Task: estimate the HSEsol result for CuAlSi2O6 in R32.
Answer: computed bandgap 2.95 eV

Q: What does r²SCAN+D3(BJ)-ATM give for rubidium hexachlorozirconate in R-3 (+2.4% biaxial strain in the (11-20) plane)?
A: The computed bandgap is 3.96 eV.

Task: estimate the DD-RSH-CAM result for Tl3TaS4 in I-43m.
Answer: computed bandgap 3.56 eV
As measured, Tl3TaS4 (I-43m) has an optical gap of 2.6 eV (optical transmittance edge).

Task: estimate the HSE06 result for Lu4PdPt3P4 in Fmm2.
Answer: computed bandgap 0.00 eV

Q: What does HSE06 give for WN2 in P6422?
A: The computed bandgap is 1.60 eV.

Q: What does HSE06 give for La3AuS6 in P-1 (-3.6% biaxial strain in the (001) plane, other dimensions held)?
A: The computed bandgap is 1.55 eV.

Task: estimate the HSE06 result for InSnF5 in Immm.
Answer: computed bandgap 3.07 eV

Task: estimate the AM05 result for La2CoAg3Si4 in C222 (remark: not the ground state).
Answer: computed bandgap 0.00 eV

Task: estimate the SG4 result for Al3B3As4Sb2 in P3m1.
Answer: computed bandgap 0.00 eV

Task: estimate the evGW0@r²SCAN result for Ba2GaO3Cl in P4/nmm.
Answer: computed bandgap 3.65 eV

Q: What does HSE06 give for In2Ga3AlP6 in P-4m2?
A: The computed bandgap is 2.06 eV.

Task: estimate the HSE06 result for Sc2InN3 in P-3m1.
Answer: computed bandgap 2.10 eV